At the r2SCAN level, NiBaGe(100) surface (Pnma, No. 62) (slab thickness = 8.8 Å) shows a work function of 2.89 eV. At the MS0 level, ZrYAs(100) surface (P4/nmm, No. 129) (slab thickness = 4.1 Å) shows a work function of 3.38 eV. At the LAK level, PdAg₂O₂(010) surface (Immm, No. 71) (slab thickness = 6.7 Å) shows a work function of 4.87 eV. At the r2SCAN level, ZrHf₃C₂N₂(11-20) surface (R3m, No. 160) (slab thickness = 8.1 Å) shows a work function of 3.06 eV. At the rVV10 level, WTa₄(100) surface (I4/m, No. 87) (slab thickness = 3.6 Å) shows a work function of 4.27 eV. At the HSE06 level, Bi₂AuSr(100) surface (P4/nmm, No. 129) (slab thickness = 7.1 Å) shows a work function of 3.40 eV. At the vdW-DF-cx level, a (111) slab of Co₆Hf₂B (with a thickness of about 9 Å, orientation given in the ordered crystal's own axes) shows a work function of 4.65 eV. According to optPBE-vdW, a (100) slab of La₂MgP₂ (with a thickness of about 12 Å, orientation given in the ordered crystal's own axes) has a work function of 3.20 eV.